compound  symmetry  case  method  Bader charge of the F atom (defect charge +2) [e]  Bader charge of the F atom (defect charge 0) [e]
Al8SbAs7  #216  substitutional fluorine on the arsenic site, site 24g of an ordered alloy, 4 Al neighbours, ⟨d⟩ = 2.47 Å  DFT-r2SCAN  -0.97  -1.00